Simulation summary

When tetragonal Pa$_3$ThAs (I4/mmm) is calculated with r²SCAN, the volume is 24.9 Å³ per atom. We ran r²SCAN on Ba2Sc2Cu7 (P-3m1) and found that its volume is 25.0 Å³ per atom. We ran r2SCAN+rVV10 on hexagonal AlAuTh (P$\bar{6}$2m) and found that its volume is 22.4 Å³ per atom. When orthorhombic strontium thioaluminate (Cccm) is calculated with r2SCAN+rVV10, the volume is 23.2 Å³ per atom.